compound  case  theory  remark  activation energy from the adsorbed reactant [eV]  activation energy of the reverse reaction from the separately adsorbed products [eV]  E_TS relative to the gas-phase reactant [eV]  change in transition-state energy from the clean surface, with both energies relative to the gas [eV]
the reaction NH3* → NH2* + H* on Mo(110) precovered with 12.5 NH per nm²  1.12 nm² cell  optB88-vdW//rev-vdW-DF2  the same calculation in rev-vdW-DF2 missed its lab check on clean surfaces' barriers  1.08  1.49  0.51  0.81